DFT results

Crystal & Space group & Functional & Result \\
\hline
CrCuP2S6 & P2_1/c, no. 14 & r2SCAN+rVV10 & mean Bader basin volume (Cu) 14.8 Å³; mean Bader basin volume (Cr) 10.2 Å³; mean Bader basin volume (P) 11.1 Å³; mean Bader basin volume (S) 24.9 Å³ \\
V4InSe8 & F-43m, no. 216 & r2SCAN & mean Bader basin volume (In) 20.3 Å³; mean Bader basin volume (V) 10.6 Å³; mean Bader basin volume (Se) 28.4 Å³ \\
HfGa2Cl6 & P-31m, no. 162 & r2SCAN+rVV10 & mean Bader basin volume (Ga) 23.5 Å³; mean Bader basin volume (Hf) 11.6 Å³; mean Bader basin volume (Cl) 31.7 Å³ \\
RhKSeS & R3m, no. 160 & r2SCAN & mean Bader basin volume (K) 20.8 Å³; mean Bader basin volume (Rh) 15.4 Å³; mean Bader basin volume (Se) 26.2 Å³; mean Bader basin volume (S) 24.1 Å³ \\
MoC4O4F6 & P-1, no. 2 & r2SCAN+U+rVV10 & mean Bader basin volume (Mo) 15.7 Å³; mean Bader basin volume (C) 3.8 Å³; mean Bader basin volume (O) 15.8 Å³; mean Bader basin volume (F) 14.6 Å³ \\
SrAg5Se4 & Immm & r2SCAN & mean Bader basin volume (Ag) 22.1 Å³; mean Bader basin volume (Sr) 18.7 Å³; mean Bader basin volume (Se) 28.1 Å³ \\
AgCu5 & Pmmm, no. 47 & r2SCAN & mean Bader basin volume (Cu) 11.8 Å³; mean Bader basin volume (Ag) 15.9 Å³ \\
Ta8Ti & I4/mmm, no. 139 & r2SCAN & mean Bader basin volume (Ti) 11.6 Å³; mean Bader basin volume (Ta) 18.7 Å³ \\